Calculated properties

Formula & Case & Method & Nearest-neighbor Si-Te distance (charge state +1) [angstrom] & Si displacement from the ideal lattice site, charge state +1 [angstrom] & Nearest-neighbor Si-Te distance (charge state -1) [angstrom] & Si displacement from the ideal lattice site, charge state -1 [angstrom] \\
\hline
tellurobismuthite (Bi$_{2}$Te$_{3}$) & bismuth-site silicon & HSE06 hybrid DFT & 2.57 & 0.77 & 2.76 & 0.06 \\